DFT results

| Compound | Symmetry | System | Theory | Remark | Result |
|---|---|---|---|---|---|
| 4H-SiC | P63mc | Cd on Si's site, on the hexagonal site of Si, net spin 3 μB at charge +1 and 2 μB at charge 0 | HISS | this method missed its lab check | trap level E_t − E_v (+/0) 0.73 eV; trap depth E_c − E_t (+/0) 2.95 eV |
| monoclinic HfO2 | P21/c, monoclinic | Ta_i | HSE | a lower state may be missing; spin-orbit coupling matters here, and is left out; less sure for a partly filled d or f shell; the host's gap may be too narrow; this method missed its lab check | trap level E_t − E_v (+/0) 4.62 eV; trap depth E_c − E_t (+/0) 1.06 eV; trap level E_t − E_v (0/−) 5.02 eV; trap depth E_c − E_t (0/−) 0.67 eV |
| β-Si3N4 | P63/m | P on N's site, on the N site with 3 Si neighbours at a mean 1.74 Å, net spin 1 μB at charge -1 and 0 μB at charge -2, in a metastable form at charge -2 | HSE | one charge is never the lowest (negative U) | trap level E_t − E_v (−/2−) 5.12 eV; trap depth E_c − E_t (−/2−) 0.65 eV |